trigonal intermetallic RuCoRh in P3m1, no. 156; GGA-PBEsol; energy of formation 0.1 eV per atom